Computed values

| formula | space group | case | functional | peak relaxation-time-normalized power factor at 300 K [×10¹⁰ W/(m K² s)] | peak relaxation-time-normalized power factor at 600 K [×10¹⁰ W/(m K² s)] | peak relaxation-time-normalized power factor at 900 K [×10¹⁰ W/(m K² s)] |
|---|---|---|---|---|---|---|
| Bi$_3$In$_5$S$_{12}$ | C2/m, No. 12 | p-type carriers | r2SCAN+SOC | 4.7 | 6.0 | 7.2 |